Computed values

With G0W0@ωB97X-D3(BJ)//ωB97X-D3(BJ), we obtain for gaseous Hf(OMe)4(AsH3) (name: (arsine)tetramethoxohafnium) (remark: not checked against measurements) a binding energy of occupied level 7 (counted from the highest, with levels of like energy grouped) of 14.8 eV, a binding energy of occupied level 8 (counted from the highest, with levels of like energy grouped) of 14.8 eV, a binding energy of occupied level 9 (counted from the highest, with levels of like energy grouped) of 14.9 eV, a binding energy of occupied level 10 (counted from the highest, with levels of like energy grouped) of 15.1 eV, a binding energy of occupied level 11 (counted from the highest, with levels of like energy grouped) of 15.2 eV and a binding energy of occupied level 12 (counted from the highest, with levels of like energy grouped) of 15.4 eV.

With G0W0@ωB97X-D3(BJ)//ωB97X-D3(BJ), we obtain for gaseous GeH2(iBu) (name: dihydrido(isobutyl)germanium) (remark: not checked against measurements) a binding energy of occupied level 7 (counted from the highest, with levels of like energy grouped) of 12.3 eV, a binding energy of occupied level 8 (counted from the highest, with levels of like energy grouped) of 12.7 eV, a binding energy of occupied level 9 (counted from the highest, with levels of like energy grouped) of 13.7 eV, a binding energy of occupied level 10 (counted from the highest, with levels of like energy grouped) of 14.6 eV, a binding energy of occupied level 11 (counted from the highest, with levels of like energy grouped) of 15.2 eV and a binding energy of occupied level 12 (counted from the highest, with levels of like energy grouped) of 15.9 eV.

Calculations on gaseous GaHBr (name: bromohydridogallium) with G0W0@ωB97X-D3(BJ)//ωB97X-D3(BJ) (remark: not checked against measurements) yield a binding energy of occupied level 7 (counted from the highest, with levels of like energy grouped) of 15.3 eV, a binding energy of occupied level 8 (counted from the highest, with levels of like energy grouped) of 23.8 eV, a binding energy of occupied level 9 (counted from the highest, with levels of like energy grouped) of 27.2 eV and a binding energy of occupied level 10 (counted from the highest, with levels of like energy grouped) of 27.2 eV.

Calculations on gaseous MoO2H (name: hydridodioxomolybdenum) with G0W0@ωB97X-D3(BJ)//ωB97X-D3(BJ) (remark: not checked against measurements) yield a binding energy of occupied level 7 (counted from the highest, with levels of like energy grouped) of 13.6 eV, a binding energy of occupied level 8 (counted from the highest, with levels of like energy grouped) of 13.9 eV, a binding energy of occupied level 9 (counted from the highest, with levels of like energy grouped) of 14.4 eV, a binding energy of occupied level 10 (counted from the highest, with levels of like energy grouped) of 14.7 eV and a binding energy of occupied level 11 (counted from the highest, with levels of like energy grouped) of 28.3 eV.